r²SCAN run on orthorhombic ScMnB4 (Cmmm) finished: maximum local magnetic moment = 1.75 μB, net magnetization = 0.00 T, absolute spin polarisation at the Fermi level = 0.00 %, energy change from FM to the most stable non-FM ordering = -14 meV per magnetic atom